At the r2SCAN ΔSCF on r2SCAN+rVV10 geometries level, a surface Ru atom (bonded to H and 12 Ru; 2.1 Å below the adsorbate-free surface's top heavy atom; one of 3 alike) beside intact adsorbed SiH3(NMe2) on Ru(0001)-(1×1)-H with H in all fcc hollows (adsorbed at an areal density of 0.99/nm²) (remark: its lab check passed, but had no case like this) shows a core-level Ru 3d5/2 binding energy (from the Fermi level, calibrated to one measured line) of 280.05 eV, a core-level Ru 3d5/2 binding-energy shift (relative to the substrate's own line) of 0.05 eV, an initial-state part of the Ru 3d5/2 shift (relative to the substrate's own line) of 0.07 eV and a final-state (screening) part of the Ru 3d5/2 shift (relative to the substrate's own line) of -0.02 eV.